Simulation summary

Calculations on V2CrPd (Ama2) with LDA (remark: doubtful: it includes the strain energy of another functional's geometry) yield a mixing enthalpy with respect to Pm-3n Cr3Pd and Pm-3n V3Pd of 1.122 meV per atom.